Computed values

LDA on r2SCAN+rVV10 geometries run on M-phase (P21/c) Hf₀.₅Zr₀.₅O₂ (001) film with 6 layers of metal ions and vacuum on both sides, 4 H₂O adsorbed on each side of the slab per 27 Å² cell, alternating Hf and Zr cation planes (remark: not checked against measurements; some molecules are loosely bound and turn easily; sensitive to the arrangement of H) finished: magnitude of the vacuum potential step across the slab = 0.16 eV